Computed values

[LDA] hexagonal Zn₃Se₂Te (P6₃mc, hexagonal): calculated lowest direct band-gap energy E_dir = 0.515 eV
[HSE06] tetragonal ZnNa₂SiSe₄ (I4̄, tetragonal): calculated lowest direct band-gap energy E_dir = 3.243 eV